Compound & Case & Functional & Remark & 200 °C forward rate constant, log10(k/s⁻¹) & 300 °C forward rate constant, log10(k/s⁻¹) & 400 °C forward rate constant, log10(k/s⁻¹) & 300 °C reverse rate constant per site at unit coverages, log10(k/s⁻¹) \\
\hline
reaction SiH2I2* → SiH2I* + I* on Si-terminated PtSi(011) (axes b < a < c) precovered with 6.3 I per nm² & 1.58 nm² of surface per periodic cell & harmonic transition-state theory on rev-vdW-DF2 & this method missed its lab check on clean surfaces' barriers; the surface itself rearranges; the barrier may be too high, as the path starts above the reactants' lowest state; the layer rearranges into a higher form than its reference, and a lower one may exist & -4.7 & -1.8 & 0.3 & 6.9 \\